{"compound": "Sb2Se2Te", "system": "sheet, two layers, turned 180°, Se over Se", "method": "r2SCAN+D3(BJ)", "ionization potential [eV]": 5.5}